crystal & space group & system & method & remark & result \\
\hline
ordered InAs$_{0.5}$Sb$_{0.5}$ & P1, No. 1 & V$_{Sb}$ (q = 0) defect (site 2 of 2), simulation box of 32 atoms & r2SCAN & - & mean outward shift of the defect site's first shell of neighbours -0.182 Å; largest shift of a host atom 0.721 Å \\
La$_2$AuAl$_7$ intermetallic & P4mm, No. 99 & Si$_{Al}$ defect (site 2 of 5), 1-in-28 replacement & PBEsol & - & substitution energy -0.05 eV \\
HfS$_2$Se$_2$Ta & P2/m, No. 10 & - & LDA & - & density of states within about 0.4 eV of the Fermi level 0.387 states/eV per atom \\
In2GeSTe2 & Fmm2 & - & LDA & - & density of states within about 0.4 eV of the Fermi level 0.378 states/eV per atom \\
ZnAl2SnO6 & R3 & neutral Zn-on-Al antisite (site 2 of 2), 40-atom cell, from the pure elements & PBEsol+D3(BJ) & doubtful: it includes the strain energy of another functional's geometry & defect formation energy 5.97 eV \\
vanadium molybdenum chromium oxide VMo$_2$CrO$_6$ & R3, No. 146 & Nb$_{Cr}$ defect, 1-in-4 replacement & PBEsol & doubtful & net spin moment of the cell 0.000 μB; largest spin moment on one atom 0.000 μB \\
AsGa$_{14}$In$_2$P$_{15}$ & Pm, No. 6 & - & PBEsol & - & calculated widest gap near the Fermi level 1.282 eV; calculated gap between filled and empty levels 1.282 eV \\
β-cobalt aluminide & - & Hf$_{Al}$ defect, 1-in-16 replacement & LDA & - & density of states within about 0.4 eV of the Fermi level 0.551 states/eV per atom \\
chalcopyrite cadmium germanium arsenide & I$\bar{4}$2d, No. 122 & Sb$_{Ge}$ defect, 1-in-10 replacement & PBEsol & - & substitution energy 1.00 eV \\
strontium palladium bismuth antimonide Sr$_3$Pd$_6$Bi$_2$Sb & P$\bar{3}$m1, No. 164 & Sb$_{Bi}$ (q = 0) defect, 36 atoms per supercell, pure elements as reference & r2SCAN & - & defect formation energy -0.32 eV \\
magnesium gold fluoride MgAu$_2$F$_8$ & C2/m, No. 12 & O$_{F}$ defect (site 1 of 3), 1-in-24 replacement & r2SCAN+D3(BJ) & - & substitution energy 2.90 eV \\
SrNi$_4$Ga$_2$ intermetallic & I4/mcm, No. 140 & (101) face, 5.2 Å thick & r2SCAN & - & work function 3.17 eV \\
AsCd$_2$Sb$_3$Sn$_2$ & C2, No. 5 & Bi$_{Cd}$ defect, 1-in-8 replacement & PBEsol & doubtful: it includes the strain energy of another functional's geometry & substitution energy 1.06 eV \\
scandium gallium arsenide Sc$_{10}$Ga$_3$As$_3$ & P$\bar{6}$2m, No. 189 & Ti$_{Sc}$ defect (next to 3 As, 3 Ga and 2 Sc), 10% Ti-doped & r2SCAN-L & doubtful: the average over energy may be far from the value at the Fermi level itself, and can even change the other way & density of states within about 0.4 eV of the Fermi level 0.768 states/eV per atom \\
lithium iron silicate & Pmn2$_1$, No. 31 & Cu$_{Fe}$ defect, 1-in-4 replacement & optB88-vdW & - & net spin moment of the cell 13 μB; largest spin moment on one atom 3.662 μB \\
ZrTi2N3 & P-3m1 & P substituting for N (site 4 of 4), 1 in 24 & PBEsol & - & substitution energy 4.34 eV \\
copper titanium germanide CuTiGe & I4/mmm, No. 139 & Bi$_{Ge}$ defect, 1-in-18 replacement & r2SCAN+D3(BJ) & - & substitution energy 1.95 eV \\
Se$_5$TeY$_5$ & C2/m, No. 12 & - & SevenNet-0 (machine-learned potential) & - & bulk modulus 64 GPa \\
lanthanum yttrium scandium selenide La$_3$Y$_3$ScSe$_8$ & R$\bar{3}$m, No. 166 & - & r2SCAN & - & density of states within about 0.4 eV of the Fermi level 0.511 states/eV per atom \\
Ca$_2$MgSTe$_2$ & Immm, No. 71 & - & HSE06 & - & density 3.923 g/cm³; mean distance to the nearest neighbour 2.858 Å; lattice constant a 4.171 Å; lattice constant b 6.230 Å; lattice constant c 12.76 Å; mean distance from S to its 6 nearest neighbours 2.917 Å \\
titanium nickel silicide TiNi$_3$Si$_4$ & Pm, No. 6 & Ni$_{Ti}$ (q = 0) defect, 32 atoms per supercell, pure elements as reference & vdW-DF2 & doubtful: it includes the strain energy of another functional's geometry & defect formation energy -0.66 eV \\
niobium iridium silicide Nb$_2$IrSi$_2$ & P4/mbm, No. 127 & - & r2SCAN & - & density of states within about 0.2 eV of the Fermi level 0.806 states/eV per atom \\
titanium chromium phosphide TiCrP$_8$ & C2, No. 5 & - & r2SCAN & doubtful & density of states within about 0.4 eV of the Fermi level 0.296 states/eV per atom; spin polarisation near the Fermi level -53.62 %; largest spin moment on one atom 1.573 μB; energy of mixing from CrP4 and TiP4 in the C2/c structure -4.869 meV/atom \\
SrAg$_3$Al$_2$ intermetallic & P6/mmm, No. 191 & La$_{Sr}$ defect, 16.7% La-doped & SOGGA & - & density of states within about 0.4 eV of the Fermi level 0.475 states/eV per atom \\
Ba$_6$NNa$_2$P & P$\bar{3}$m1, No. 164 & - & rev-vdW-DF2 & - & density of states within about 0.4 eV of the Fermi level 0.964 states/eV per atom \\
IrRhPd & P-3m1 & (10-10) surface, 9.4 Å film & PET-OMat-S (machine-learned potential) & - & surface energy 2.13 J/m2 \\
TiNb2Mo3 & Amm2 & (010) surface, 9.1 Å film & r2SCAN & - & surface energy 2.50 J/m2 \\
NiCuAl$_2$ intermetallic & Fm$\bar{3}$m, No. 225 & - & PBEsol & - & density of states within about 0.4 eV of the Fermi level 0.241 states/eV per atom \\
Ca$_3$Cl$_4$S$_2$Sr & Pm, No. 6 & - & r2SCAN+D3(BJ) & - & volume 26.5 Å³/atom \\
thallium iron chloride Tl$_3$FeCl$_5$ & Fmmm, No. 69 & - & BLYP+U & - & largest spin moment on one atom 3.628 μB \\
ErMn2Si2 & I4/mmm & - & r2SCAN+SOC & - & net moment 1.41 μB/atom \\
magnesium scandium indium nitride MgSc$_2$InN & P4/mmm, No. 123 & O$_{N}$ defect, 1-in-8 replacement & r2SCAN & - & substitution energy -2.28 eV \\